Calculated properties

We ran binary-encounter-Bethe (BEB) theory on Hartree-Fock orbitals with an ωB97M-V threshold on gaseous Ti(O)H2 (name: dihydridooxotitanium) (remark: not checked against measurements; Hartree-Fock's electronic state may differ from DFT's) and found that its Maxwellian-averaged ionization rate coefficient at an electron temperature of 2 eV is 1.3e-16 m³/s, its Maxwellian-averaged ionization rate coefficient at an electron temperature of 3 eV is 1.2e-15 m³/s, its Maxwellian-averaged ionization rate coefficient at an electron temperature of 5 eV is 8.3e-15 m³/s and its Maxwellian-averaged ionization rate coefficient at an electron temperature of 10 eV is 4.3e-14 m³/s. When gaseous Zr(GeH3)Cl3 (name: trichloro(germyl)zirconium) is calculated with binary-encounter-Bethe (BEB) theory on Hartree-Fock orbitals with an ωB97M-V threshold (remark: not checked against measurements; Hartree-Fock's electronic state may differ from DFT's), the Maxwellian-averaged ionization rate coefficient at an electron temperature of 2 eV is 3.6e-16 m³/s, the Maxwellian-averaged ionization rate coefficient at an electron temperature of 3 eV is 3.3e-15 m³/s, the Maxwellian-averaged ionization rate coefficient at an electron temperature of 5 eV is 2.3e-14 m³/s and the Maxwellian-averaged ionization rate coefficient at an electron temperature of 10 eV is 1.2e-13 m³/s. When gaseous OMCTS (name: octamethylcyclotetrasiloxane) is calculated with binary-encounter-Bethe (BEB) theory on Hartree-Fock orbitals with an ωB97M-V threshold (remark: not checked against measurements), the Maxwellian-averaged ionization rate coefficient at an electron temperature of 2 eV is 5.4e-16 m³/s, the Maxwellian-averaged ionization rate coefficient at an electron temperature of 3 eV is 5.2e-15 m³/s, the Maxwellian-averaged ionization rate coefficient at an electron temperature of 5 eV is 4e-14 m³/s and the Maxwellian-averaged ionization rate coefficient at an electron temperature of 10 eV is 2.4e-13 m³/s. We ran binary-encounter-Bethe (BEB) theory on Hartree-Fock orbitals with an ωB97M-V threshold on gaseous SnH2(NCMe) (name: (acetonitrile)dihydridotin) (remark: not checked against measurements) and found that its Maxwellian-averaged ionization rate coefficient at an electron temperature of 2 eV is 1.3e-15 m³/s, its Maxwellian-averaged ionization rate coefficient at an electron temperature of 3 eV is 6.5e-15 m³/s, its Maxwellian-averaged ionization rate coefficient at an electron temperature of 5 eV is 2.8e-14 m³/s and its Maxwellian-averaged ionization rate coefficient at an electron temperature of 10 eV is 1.1e-13 m³/s. We ran binary-encounter-Bethe (BEB) theory on Hartree-Fock orbitals with an ωB97M-V threshold on gaseous Se(NH2) (name: amidoselenium) (remark: not checked against measurements; its ionization threshold is unsure) and found that its Maxwellian-averaged ionization rate coefficient at an electron temperature of 2 eV is 4.3e-16 m³/s, its Maxwellian-averaged ionization rate coefficient at an electron temperature of 3 eV is 2.7e-15 m³/s, its Maxwellian-averaged ionization rate coefficient at an electron temperature of 5 eV is 1.4e-14 m³/s and its Maxwellian-averaged ionization rate coefficient at an electron temperature of 10 eV is 5.9e-14 m³/s. We ran binary-encounter-Bethe (BEB) theory on Hartree-Fock orbitals with an ωB97M-V threshold on gaseous Ti(vinyl)(OMe)3 (name: trimethoxo(vinyl)titanium) (remark: not checked against measurements; Hartree-Fock's electronic state may differ from DFT's) and found that its Maxwellian-averaged ionization rate coefficient at an electron temperature of 2 eV is 4e-16 m³/s, its Maxwellian-averaged ionization rate coefficient at an electron temperature of 3 eV is 3.3e-15 m³/s, its Maxwellian-averaged ionization rate coefficient at an electron temperature of 5 eV is 2.3e-14 m³/s and its Maxwellian-averaged ionization rate coefficient at an electron temperature of 10 eV is 1.3e-13 m³/s. When gaseous Mg(allyl)2 (name: bis(allyl)magnesium) is calculated with binary-encounter-Bethe (BEB) theory on Hartree-Fock orbitals with an ωB97M-V threshold (remark: not checked against measurements), the Maxwellian-averaged ionization rate coefficient at an electron temperature of 2 eV is 1.3e-15 m³/s, the Maxwellian-averaged ionization rate coefficient at an electron temperature of 3 eV is 7e-15 m³/s, the Maxwellian-averaged ionization rate coefficient at an electron temperature of 5 eV is 3.3e-14 m³/s and the Maxwellian-averaged ionization rate coefficient at an electron temperature of 10 eV is 1.4e-13 m³/s. When gaseous BHCl (name: chlorohydridoboron) is calculated with binary-encounter-Bethe (BEB) theory on Hartree-Fock orbitals with an ωB97M-V threshold (remark: not checked against measurements), the Maxwellian-averaged ionization rate coefficient at an electron temperature of 2 eV is 2.1e-16 m³/s, the Maxwellian-averaged ionization rate coefficient at an electron temperature of 3 eV is 1.4e-15 m³/s, the Maxwellian-averaged ionization rate coefficient at an electron temperature of 5 eV is 8.2e-15 m³/s and the Maxwellian-averaged ionization rate coefficient at an electron temperature of 10 eV is 4.1e-14 m³/s. We ran binary-encounter-Bethe (BEB) theory on Hartree-Fock orbitals with an ωB97M-V threshold on gaseous SOF2 (name: thionyl fluoride) (remark: not checked against measurements) and found that its Maxwellian-averaged ionization rate coefficient at an electron temperature of 2 eV is 2.1e-17 m³/s, its Maxwellian-averaged ionization rate coefficient at an electron temperature of 3 eV is 2.8e-16 m³/s, its Maxwellian-averaged ionization rate coefficient at an electron temperature of 5 eV is 2.8e-15 m³/s and its Maxwellian-averaged ionization rate coefficient at an electron temperature of 10 eV is 2.2e-14 m³/s. When gaseous SbH2(NH2) (name: amidodihydridoantimony) is calculated with binary-encounter-Bethe (BEB) theory on Hartree-Fock orbitals with an ωB97M-V threshold (remark: not checked against measurements), the Maxwellian-averaged ionization rate coefficient at an electron temperature of 2 eV is 3.3e-16 m³/s, the Maxwellian-averaged ionization rate coefficient at an electron temperature of 3 eV is 2.4e-15 m³/s, the Maxwellian-averaged ionization rate coefficient at an electron temperature of 5 eV is 1.4e-14 m³/s and the Maxwellian-averaged ionization rate coefficient at an electron temperature of 10 eV is 6.4e-14 m³/s. We ran binary-encounter-Bethe (BEB) theory on Hartree-Fock orbitals with an ωB97M-V threshold on gaseous ZrCp2Me (name: bis(cyclopentadienyl)(methyl)zirconium) (remark: not checked against measurements; Hartree-Fock's electronic state may differ from DFT's) and found that its Maxwellian-averaged ionization rate coefficient at an electron temperature of 2 eV is 2.2e-15 m³/s, its Maxwellian-averaged ionization rate coefficient at an electron temperature of 3 eV is 1.1e-14 m³/s, its Maxwellian-averaged ionization rate coefficient at an electron temperature of 5 eV is 5.4e-14 m³/s and its Maxwellian-averaged ionization rate coefficient at an electron temperature of 10 eV is 2.3e-13 m³/s. We ran binary-encounter-Bethe (BEB) theory on Hartree-Fock orbitals with an ωB97M-V threshold on gaseous GeCl(OMe) (name: chloro(methoxo)germanium) (remark: not checked against measurements) and found that its Maxwellian-averaged ionization rate coefficient at an electron temperature of 2 eV is 2.1e-16 m³/s, its Maxwellian-averaged ionization rate coefficient at an electron temperature of 3 eV is 1.9e-15 m³/s, its Maxwellian-averaged ionization rate coefficient at an electron temperature of 5 eV is 1.3e-14 m³/s and its Maxwellian-averaged ionization rate coefficient at an electron temperature of 10 eV is 7.1e-14 m³/s. We ran binary-encounter-Bethe (BEB) theory on Hartree-Fock orbitals with an ωB97M-V threshold on gaseous GeClBr2 (name: dibromochlorogermyl radical) (remark: not checked against measurements) and found that its Maxwellian-averaged ionization rate coefficient at an electron temperature of 2 eV is 3.4e-16 m³/s, its Maxwellian-averaged ionization rate coefficient at an electron temperature of 3 eV is 3e-15 m³/s, its Maxwellian-averaged ionization rate coefficient at an electron temperature of 5 eV is 2e-14 m³/s and its Maxwellian-averaged ionization rate coefficient at an electron temperature of 10 eV is 1e-13 m³/s. When gaseous FeF2(CO)3 (name: tricarbonyldifluoroiron) is calculated with binary-encounter-Bethe (BEB) theory on Hartree-Fock orbitals with an ωB97M-V threshold (remark: not checked against measurements; Hartree-Fock's electronic state may differ from DFT's), the Maxwellian-averaged ionization rate coefficient at an electron temperature of 2 eV is 5.5e-17 m³/s, the Maxwellian-averaged ionization rate coefficient at an electron temperature of 3 eV is 6.4e-16 m³/s, the Maxwellian-averaged ionization rate coefficient at an electron temperature of 5 eV is 6.4e-15 m³/s and the Maxwellian-averaged ionization rate coefficient at an electron temperature of 10 eV is 5e-14 m³/s. We ran binary-encounter-Bethe (BEB) theory on Hartree-Fock orbitals with an ωB97M-V threshold on gaseous SnMe2(OH)2 (name: dihydroxodimethyltin) (remark: not checked against measurements) and found that its Maxwellian-averaged ionization rate coefficient at an electron temperature of 2 eV is 1.8e-16 m³/s, its Maxwellian-averaged ionization rate coefficient at an electron temperature of 3 eV is 1.7e-15 m³/s, its Maxwellian-averaged ionization rate coefficient at an electron temperature of 5 eV is 1.3e-14 m³/s and its Maxwellian-averaged ionization rate coefficient at an electron temperature of 10 eV is 7.8e-14 m³/s. We ran binary-encounter-Bethe (BEB) theory on Hartree-Fock orbitals with an ωB97M-V threshold on gaseous PMe2(iPr) (name: isopropyldimethylphosphine) (remark: not checked against measurements) and found that its Maxwellian-averaged ionization rate coefficient at an electron temperature of 2 eV is 5.9e-16 m³/s, its Maxwellian-averaged ionization rate coefficient at an electron temperature of 3 eV is 4e-15 m³/s, its Maxwellian-averaged ionization rate coefficient at an electron temperature of 5 eV is 2.4e-14 m³/s and its Maxwellian-averaged ionization rate coefficient at an electron temperature of 10 eV is 1.2e-13 m³/s. We ran binary-encounter-Bethe (BEB) theory on Hartree-Fock orbitals with an ωB97M-V threshold on gaseous SiF2(NEtMe) (name: (ethylmethylamido)difluorosilicon) (remark: not checked against measurements) and found that its Maxwellian-averaged ionization rate coefficient at an electron temperature of 2 eV is 3e-16 m³/s, its Maxwellian-averaged ionization rate coefficient at an electron temperature of 3 eV is 2.1e-15 m³/s, its Maxwellian-averaged ionization rate coefficient at an electron temperature of 5 eV is 1.4e-14 m³/s and its Maxwellian-averaged ionization rate coefficient at an electron temperature of 10 eV is 8e-14 m³/s. When gaseous CHF=CF (name: 1,2-difluorovinyl radical) is calculated with binary-encounter-Bethe (BEB) theory on Hartree-Fock orbitals with an ωB97M-V threshold (remark: not checked against measurements), the Maxwellian-averaged ionization rate coefficient at an electron temperature of 2 eV is 5.9e-17 m³/s, the Maxwellian-averaged ionization rate coefficient at an electron temperature of 3 eV is 5.4e-16 m³/s, the Maxwellian-averaged ionization rate coefficient at an electron temperature of 5 eV is 4e-15 m³/s and the Maxwellian-averaged ionization rate coefficient at an electron temperature of 10 eV is 2.6e-14 m³/s. When gaseous SiH2ClI (name: chloroiodosilane) is calculated with binary-encounter-Bethe (BEB) theory on Hartree-Fock orbitals with an ωB97M-V threshold (remark: not checked against measurements), the Maxwellian-averaged ionization rate coefficient at an electron temperature of 2 eV is 4.5e-16 m³/s, the Maxwellian-averaged ionization rate coefficient at an electron temperature of 3 eV is 3.5e-15 m³/s, the Maxwellian-averaged ionization rate coefficient at an electron temperature of 5 eV is 2.1e-14 m³/s and the Maxwellian-averaged ionization rate coefficient at an electron temperature of 10 eV is 9.8e-14 m³/s. When gaseous ZnMe(SH) (name: methyl(sulfanyl)zinc) is calculated with binary-encounter-Bethe (BEB) theory on Hartree-Fock orbitals with an ωB97M-V threshold (remark: not checked against measurements), the Maxwellian-averaged ionization rate coefficient at an electron temperature of 2 eV is 3.6e-16 m³/s, the Maxwellian-averaged ionization rate coefficient at an electron temperature of 3 eV is 2.7e-15 m³/s, the Maxwellian-averaged ionization rate coefficient at an electron temperature of 5 eV is 1.6e-14 m³/s and the Maxwellian-averaged ionization rate coefficient at an electron temperature of 10 eV is 7.5e-14 m³/s. We ran binary-encounter-Bethe (BEB) theory on Hartree-Fock orbitals with an ωB97M-V threshold on gaseous HfHCl (name: chlorohydridohafnium) (remark: not checked against measurements; Hartree-Fock's electronic state may differ from DFT's; spin-contaminated) and found that its Maxwellian-averaged ionization rate coefficient at an electron temperature of 2 eV is 8e-16 m³/s, its Maxwellian-averaged ionization rate coefficient at an electron temperature of 3 eV is 4.4e-15 m³/s, its Maxwellian-averaged ionization rate coefficient at an electron temperature of 5 eV is 2.1e-14 m³/s and its Maxwellian-averaged ionization rate coefficient at an electron temperature of 10 eV is 8.2e-14 m³/s. When gaseous Ir(allyl)(CO)2 (name: (allyl)dicarbonyliridium) is calculated with binary-encounter-Bethe (BEB) theory on Hartree-Fock orbitals with an ωB97M-V threshold (remark: not checked against measurements; Hartree-Fock's electronic state may differ from DFT's), the Maxwellian-averaged ionization rate coefficient at an electron temperature of 2 eV is 6.6e-16 m³/s, the Maxwellian-averaged ionization rate coefficient at an electron temperature of 3 eV is 4.4e-15 m³/s, the Maxwellian-averaged ionization rate coefficient at an electron temperature of 5 eV is 2.5e-14 m³/s and the Maxwellian-averaged ionization rate coefficient at an electron temperature of 10 eV is 1.2e-13 m³/s. When gaseous GaClI (name: chloroiodogallium) is calculated with binary-encounter-Bethe (BEB) theory on Hartree-Fock orbitals with an ωB97M-V threshold (remark: not checked against measurements), the Maxwellian-averaged ionization rate coefficient at an electron temperature of 2 eV is 4.8e-16 m³/s, the Maxwellian-averaged ionization rate coefficient at an electron temperature of 3 eV is 3.5e-15 m³/s, the Maxwellian-averaged ionization rate coefficient at an electron temperature of 5 eV is 2.1e-14 m³/s and the Maxwellian-averaged ionization rate coefficient at an electron temperature of 10 eV is 9.4e-14 m³/s. When gaseous OH (name: hydroxyl radical) is calculated with binary-encounter-Bethe (BEB) theory on Hartree-Fock orbitals with an ωB97M-V threshold (remark: not checked against measurements), the Maxwellian-averaged ionization rate coefficient at an electron temperature of 2 eV is 7.7e-18 m³/s, the Maxwellian-averaged ionization rate coefficient at an electron temperature of 3 eV is 1.1e-16 m³/s, the Maxwellian-averaged ionization rate coefficient at an electron temperature of 5 eV is 1.1e-15 m³/s and the Maxwellian-averaged ionization rate coefficient at an electron temperature of 10 eV is 8.4e-15 m³/s. We ran binary-encounter-Bethe (BEB) theory on Hartree-Fock orbitals with an ωB97M-V threshold on gaseous IrI3 (name: iridium triiodide) (remark: not checked against measurements; its ionization threshold is unsure; Hartree-Fock's electronic state may differ from DFT's; a ground state's spin is unsure) and found that its Maxwellian-averaged ionization rate coefficient at an electron temperature of 2 eV is 1.3e-15 m³/s, its Maxwellian-averaged ionization rate coefficient at an electron temperature of 3 eV is 8.6e-15 m³/s, its Maxwellian-averaged ionization rate coefficient at an electron temperature of 5 eV is 4.5e-14 m³/s and its Maxwellian-averaged ionization rate coefficient at an electron temperature of 10 eV is 1.9e-13 m³/s. When gaseous NbBr3 (name: niobium tribromide) is calculated with binary-encounter-Bethe (BEB) theory on Hartree-Fock orbitals with an ωB97M-V threshold (remark: not checked against measurements; Hartree-Fock's electronic state may differ from DFT's), the Maxwellian-averaged ionization rate coefficient at an electron temperature of 2 eV is 4.9e-16 m³/s, the Maxwellian-averaged ionization rate coefficient at an electron temperature of 3 eV is 4e-15 m³/s, the Maxwellian-averaged ionization rate coefficient at an electron temperature of 5 eV is 2.5e-14 m³/s and the Maxwellian-averaged ionization rate coefficient at an electron temperature of 10 eV is 1.2e-13 m³/s. We ran binary-encounter-Bethe (BEB) theory on Hartree-Fock orbitals with an ωB97M-V threshold on gaseous Hf(O)H2 (name: dihydridooxohafnium) (remark: not checked against measurements; Hartree-Fock's electronic state may differ from DFT's) and found that its Maxwellian-averaged ionization rate coefficient at an electron temperature of 2 eV is 1.9e-16 m³/s, its Maxwellian-averaged ionization rate coefficient at an electron temperature of 3 eV is 1.7e-15 m³/s, its Maxwellian-averaged ionization rate coefficient at an electron temperature of 5 eV is 1.1e-14 m³/s and its Maxwellian-averaged ionization rate coefficient at an electron temperature of 10 eV is 5.3e-14 m³/s. We ran binary-encounter-Bethe (BEB) theory on Hartree-Fock orbitals with an ωB97M-V threshold on gaseous GeH3Me (name: methylgermane) (remark: not checked against measurements) and found that its Maxwellian-averaged ionization rate coefficient at an electron temperature of 2 eV is 1.4e-16 m³/s, its Maxwellian-averaged ionization rate coefficient at an electron temperature of 3 eV is 1.4e-15 m³/s, its Maxwellian-averaged ionization rate coefficient at an electron temperature of 5 eV is 1e-14 m³/s and its Maxwellian-averaged ionization rate coefficient at an electron temperature of 10 eV is 5.4e-14 m³/s. We ran binary-encounter-Bethe (BEB) theory on Hartree-Fock orbitals with an ωB97M-V threshold on gaseous In(OH) (name: hydroxoindium) (remark: not checked against measurements) and found that its Maxwellian-averaged ionization rate coefficient at an electron temperature of 2 eV is 2.7e-16 m³/s, its Maxwellian-averaged ionization rate coefficient at an electron temperature of 3 eV is 1.8e-15 m³/s, its Maxwellian-averaged ionization rate coefficient at an electron temperature of 5 eV is 9.9e-15 m³/s and its Maxwellian-averaged ionization rate coefficient at an electron temperature of 10 eV is 4.5e-14 m³/s. We ran binary-encounter-Bethe (BEB) theory on Hartree-Fock orbitals with an ωB97M-V threshold on gaseous ReO3(OMe) (name: methoxotrioxorhenium) (remark: not checked against measurements; Hartree-Fock's electronic state may differ from DFT's) and found that its Maxwellian-averaged ionization rate coefficient at an electron temperature of 2 eV is 6e-17 m³/s, its Maxwellian-averaged ionization rate coefficient at an electron temperature of 3 eV is 7.8e-16 m³/s, its Maxwellian-averaged ionization rate coefficient at an electron temperature of 5 eV is 7.5e-15 m³/s and its Maxwellian-averaged ionization rate coefficient at an electron temperature of 10 eV is 5.3e-14 m³/s. We ran binary-encounter-Bethe (BEB) theory on Hartree-Fock orbitals with an ωB97M-V threshold on gaseous SiCl3(NSi2H6) (name: trichloro(disilylamino)silane) (remark: not checked against measurements) and found that its Maxwellian-averaged ionization rate coefficient at an electron temperature of 2 eV is 2.7e-16 m³/s, its Maxwellian-averaged ionization rate coefficient at an electron temperature of 3 eV is 2.9e-15 m³/s, its Maxwellian-averaged ionization rate coefficient at an electron temperature of 5 eV is 2.3e-14 m³/s and its Maxwellian-averaged ionization rate coefficient at an electron temperature of 10 eV is 1.3e-13 m³/s. When gaseous Cu(vtms) (name: (vinyltrimethylsilane)copper) is calculated with binary-encounter-Bethe (BEB) theory on Hartree-Fock orbitals with an ωB97M-V threshold (remark: not checked against measurements; Hartree-Fock's electronic state may differ from DFT's), the Maxwellian-averaged ionization rate coefficient at an electron temperature of 2 eV is 2.1e-15 m³/s, the Maxwellian-averaged ionization rate coefficient at an electron temperature of 3 eV is 8.3e-15 m³/s, the Maxwellian-averaged ionization rate coefficient at an electron temperature of 5 eV is 3.3e-14 m³/s and the Maxwellian-averaged ionization rate coefficient at an electron temperature of 10 eV is 1.4e-13 m³/s.